At the PBE+D3(BJ) level, F replacing O (FO) (site 2 of 4) in RhPtO$_4$ in No. 156 (1 of 16 replaced) shows a density of states within about 0.4 eV of the Fermi level of 0.516 states/eV per atom. According to DFT-r2SCAN, MgSn2Br6 in P-31m has a static dielectric constant of 22.7. At the WC level, a neutral Pt antisite on the Bi site (PtBi) in half-Heusler yttrium platinum bismuth (24-atom simulation cell, with respect to the elemental phases) (remark: doubtful: it includes the strain energy of another functional's geometry) shows a formation energy of 1.75 eV. At the Stillinger-Weber (force field) level, Zn$_4$Hg$_5$S$_3$Te$_6$ in No. 1 shows a bulk modulus of 59 GPa. According to PET-OMat-S (machine-learned potential), MoFe$_2$B$_4$ (001) in No. 71 (12.6 Å thick film) has a surface energy of 2.39 J/m2. At the DFT-r2SCAN level, S replacing Sb (SSb) in chalcopyrite zinc tin antimonide (1 of 16 replaced) (remark: doubtful) shows a substitution energy of -0.23 eV. At the SCAN level, AlGa3As4 in Pm-3m shows an energy of mixing from AlAs and GaAs in the Fm-3m structure of 2.705 meV/atom. At the DFT-r2SCAN level, Sn2Ge4Se3Te3 in Cm (remark: doubtful: it includes the strain energy of another functional's geometry) shows a formation energy of -0.14 eV/atom.